First-principles data

Q: What does transition-state theory on HSE06-D3(BJ)//r²SCAN+rVV10 give for the reaction HfCl4 → HfCl3* + Cl* at a full inhibitor layer of butyl(dimethylamino)dimethylsilane (bound by SiMe2(nBu)(NMe2) + H* → SiC6H15* + C2H7N; 2.5 per nm²) on amorphous HfO<sub>2</sub> surface with an OH density of 6.7 nm⁻² (supercell area 1.19 nm², p<sub>gas</sub> = 10 Pa) (remark: not checked against measurements; from a constrained structure, not a true saddle; in the adsorbed product the ligand only bridges to the surface; one patch of a glass that a learned potential made; other bonds change too; the top may be a constrained point on the way into the layer; the top of the way in, as none of the reaction's own was located; with estimated vibrations)?
A: The log10 of the reverse rate constant in s⁻¹ (250 °C) is -9.8.

Q: What does optB88-vdW//r²SCAN+rVV10 give for the reaction Ir(acac)3 → IrC5H7O2* + C5H7O2* + C5H7O2* (in which further bonds part too; Ir(acac)3 = tris(acetylacetonato)iridium) on bare TiN(100) (1.78 nm² cell) (remark: not checked against measurements; other bonds change too)?
A: The reaction energy (from the separated reactants to the adsorbed products, with the surface annealed) is -5.36 eV.

Q: What does transition-state theory on r²SCAN+rVV10 give for dimethylbis(methylcyclopentadienyl)hafnium adsorbed on a full inhibitor layer of butanethiol (bound by BuSH → C4H9S* + ½ H2; 5.7 per nm²) on clean Ru(0001) surface (surface cell area 1.57 nm²) (remark: not checked against measurements; with estimated vibrations)?
A: The log10 of the rate constant of molecular desorption in s⁻¹ (150 °C) is 12.6.

Task: estimate the r²SCAN+rVV10 result for the reaction N-H* + Hf(MeCp)2Me(OMe) → N-Hf(MeCp)2(OMe)* + CH4 (Hf(MeCp)2Me(OMe) = methoxo(methyl)bis(methylcyclopentadienyl)hafnium) on (101) surface of α-cristobalite SiO<sub>2</sub> at a coverage of 4.9 NH<sub>2</sub> nm⁻² (surface cell area 1.63 nm²) (remark: this method missed its lab check on barriers; the slab has a lower form; the surface is metastable, as it has a lower form).
Answer: activation barrier (from the adsorbed state) 1.34 eV and transition-state energy (relative to the separated reactants) 0.38 eV

Task: estimate the transition-state theory on r²SCAN+rVV10 result for the reaction C2H2N3* + H2 → triazole + H* at a full inhibitor layer of 1,2,4-triazole (bound by triazole → C2H2N3* + ½ H2; 5.4 per nm²) on clean Cu(111) surface (supercell area 1.48 nm², p<sub>gas</sub> = 10 Pa) (remark: this method missed its lab check on layers' densities and losses; a higher saddle may lie on the way; a lower path may exist; an unconfirmed saddle; the loss may only thin the layer; with estimated vibrations).
Answer: log10 of the net rate per site in s⁻¹, ignoring competing reactions (150 °C) -8.5, log10 of the net rate per site in s⁻¹, ignoring competing reactions (250 °C) -6.2, log10 of the net rate per site in s⁻¹, ignoring competing reactions (350 °C) -4.5 and log10 of the net rate per site in s⁻¹, ignoring competing reactions (450 °C) -3.3

Q: What does transition-state theory on rev-vdW-DF2//r²SCAN+rVV10 give for MoCl5 adsorbed on a full inhibitor layer of acetone (bound by acetone → C3H5O* + ½ H2; 4.7 per nm²), less one molecule per cell, on bare W(110) (1.48 nm² cell) (remark: not checked against measurements; the inhibitors move aside, over an unknown barrier; with estimated vibrations)?
A: The Arrhenius activation energy of molecular desorption (400 °C) is 2.48 eV, the log10 of the rate constant of molecular desorption in s⁻¹ (250 °C) is -5.3, the log10 of the rate constant of molecular desorption in s⁻¹ (400 °C) is 0.1 and the log10 of the rate constant of molecular desorption in s⁻¹ (550 °C) is 3.5.